Calculated properties

## the aqueous cleavage of the Si-Si bond of Si(SiH3)2F-SiH3 (a cluster model of silicon) by water (helped by H3PO4), 3 further explicit waters, etchant at 1 mol/L, an alternative to the lowest path found, associative path
LC-ωPBE-D3(BJ)/SMD//B3LYP-D4 results
remark: this method missed its lab check
maximum Gibbs energy rise from the reactants or any minimum to a later transition state at 25 °C: 129.0 kJ mol⁻¹

## rutile GeO2, Vac_O-Si_Ge pair, in its lowest form at each charge
DD-r2SCAN results
remark: not checked against measurements
minimum principal component of the elastic dipole tensor for q = 0 (positive = expansive): -18.1 eV
intermediate principal elastic dipole component, charge 0 (sign convention: positive = expansive): -2.0 eV
largest principal value of the elastic dipole tensor in charge state 0 (positive for lattice expansion): 4.0 eV

## surface step CHCCHCHCHCCH* + O* → CHCCHCHCHCC* + OH* on the (100) face of rhodium
optB88-vdW//rev-vdW-DF2 results
remark: not checked against measurements
reaction energy with each species adsorbed separately: 0.24 eV

## MoCl5* → MoCl4* + Cl* on H-precovered, Si-terminated Mo3Si(110) (14.8 H/nm²), 1.35 nm² cell
rev-vdW-DF2 results
remark: the layer rearranges into a higher form than its reference, and a lower one may exist; a lower path, on which other bonds change too, may exist
transition-state Mo–Cl bond length for the bond being broken: 3.20 Å
modulus of the imaginary harmonic frequency of the transition structure on a rigid slab: 43 cm⁻¹
net Bader charge on the adsorbate in the activated complex: -1.73 e
zero-point energy correction to the forward activation energy: -0.01 eV

## non-crystalline In-Ga oxide of metal composition In:Ga = 1:2, O atom (bonded to 2 In and 1 Ga; 3.84 Å from the defect) at an O vacancy (charge 0; the missing O was bonded to 2 Ga; nearest metals Ga at 1.6 Å, Ga at 1.7 Å, Ga at 2.6 Å, In at 3.3 Å and In at 3.5 Å)
r2SCAN meta-GGA results
remark: such values missed their lab check; a learned potential made the glass
¹⁷O quadrupolar coupling constant C_Q: 5.31 MHz
EFG asymmetry parameter η: 0.03

## ferroelectric o-phase (Pca21) HfO2 (001) layer between two grounded Hf-terminated HfN (111) contacts, 8 cation planes thick, rock-salt HfN strained to fit the film, abrupt single-domain model, polarization counted from cubic fluorite
PBEsol on r2SCAN+rVV10 geometries results
remark: the same calculation in r2SCAN+rVV10 missed its lab check; the electrode is strained by up to 5.8%; includes any change in the interface's bonding
switching-induced shift of the electron injection barrier (P away from minus toward the electrode): -0.71 eV

## wurtzite GaN (P63mc), Ca on Ga's site next to interstitial Be, charge +1, C1 but nearly Cs symmetry, local vibrational mode: the highest of 9 found about its light atoms, mainly a stretch of N-Be
PBEsol at r2SCAN's lattice results
remark: further local modes may be missing
mode frequency (harmonic): 977 cm⁻¹

## aqueous reaction HF + H16Ge10O (SMILES [OH][Ge]12[GeH2][GeH]3[GeH2][GeH]([GeH2][GeH]([GeH2]3)[GeH2]1)[GeH2]2) → H17FGe10O (SMILES [OH][Ge]1([F])[GeH2][GeH]2[GeH2][GeH]([GeH3])[GeH2][GeH]([GeH2]2)[GeH2]1), undissociated molecules at 1 mol/L in pure water, no explicit solvent
PBE0-D3(BJ)/SMD//B3LYP-D4 results
remark: checked against only a few measurements; the continuum hydrates HF too weakly
free energy of reaction ΔGr (T = 25 °C): 2.1 kJ mol⁻¹

## alpha-quartz SiO2, point defect Ir_i, charge +2, spin 1/2, about C1 symmetry, nucleus: Ir with 5 O at 2.01 to 2.47 Å, part of the defect and with the most spin
PBEsol on HSE06 geometries results
remark: transition-metal guests' couplings missed their lab check; the orbital term is left out, and may be large; the isotropic part lacks core polarization
anisotropic ¹⁹³Ir hyperfine constant b (A∥ = a + 2b): 19.0 MHz

## theta-Al2O3, point defect Mg_Al, on the Al site with 6 O neighbours at a mean 1.93 Å, net spin 1 μB at charge 0 and 0 μB at charge -1
HISS results
remark: this method missed its lab check
trap level Et − Ev (0/1-): 1.16 eV
trap depth Ec − Et (0/1-): 6.68 eV
experiment: Al2O3 (phase not stated): defect level above the valence band = 0.7 eV (for Mg, acceptor, Al site, hole emission energy, thermal annealing kinetics), defect level above the valence band = 0.7 eV (for Mg, acceptor on Al site, hole release energy)

## (001)-oriented fluorinated monoclinic ZrO2 with 7.5 bridging F per nm², recoil ejection of Zr from the surface, kick along the outward normal to the Zr atom, which has 4 Zr-O and 2 Zr-F bonds to the surface and lies 1.14 Å below the highest atom, 1.07 nm² cell at 0 K, one trajectory after a recoil of 13.94 eV, the departing fragment being the kicked atoms with any ligands that hung on them, less any that have broken away
r2SCAN molecular dynamics results
peak retarding force on the leaving fragment: 6.29 eV/Å
rise of the leaving fragment at the point of greatest force pulling it back: 0.52 Å

## adsorbed Ni_2 cluster on the clean (001) surface of C54-type TiSi2, lowest form found, including any reaction with the surface
r2SCAN+rVV10 results
remark: this method missed its lab check; it reacts with the surface, and a lower structure may well be missing; the thin slab distorts; the surface is metastable, as it has a lower form
E_f/atom, referenced to the bulk metal: -0.82 eV
binding energy per atom relative to free atoms (positive = bound): 5.67 eV

## homogeneous gas reaction in which RhCl(PF3)2 and SiH(CH3)3 swap ligands to yield RhH(PF3)2 and SiCl(CH3)3
r2SCAN-D4//ωB97X-D3(BJ) results
remark: not checked against measurements; one step's saddle wasn't found in DFT
H(TS) − ΣH(isolated starting reactants) at 298 K for step 2 of 2 on the singlet path: -65.6 kJ mol⁻¹

## CoH(PF3)4* → Co(PF3)4* + H* on Co(0001)
r2SCAN+rVV10//rev-vdW-DF2 results
remark: the same calculation in rev-vdW-DF2 missed its lab check; it probably has a faster way to split
activation energy from the adsorbed reactant: 0.26 eV
energy of the activated complex relative to the reactant in the gas phase: -0.50 eV

## *Si2H6 → *SiH3SiH2 + *H on Mo(110) predosed with fluorine to 7.1 atoms nm⁻², 1.12 nm² cell
harmonic transition-state theory on rev-vdW-DF2 results
remark: this method missed its lab check on clean surfaces' barriers; the layer rearranges into a higher form than its reference, and a lower one may exist; an adsorbate has partly split; an adsorbed state may be short-lived; it may split as it lands
log10(k1/s⁻¹), forward step, T = 200 °C: 11.8
log10(k1/s⁻¹), forward step, T = 300 °C: 12.1
log10(k1/s⁻¹), forward step, T = 400 °C: 12.3

## ZrHfO4 (Pc, no. 7), H_i-Sc_Hf pair, net spin 0 μB at charge 0 and 1 μB at charge -1
DD-r2SCAN results
remark: one charge is never the lowest (negative U); the host itself traps this carrier about as well
trap level Et − Ev (0/1-): 5.83 eV
trap depth Ec − Et (0/1-): 0.50 eV